First-principles data

Calculations on orthorhombic VTaO₄ in Cmmm, no. 65 with CHGNet 0.3.0 (machine-learned potential) yield a volume of 11.5 Å³ per atom.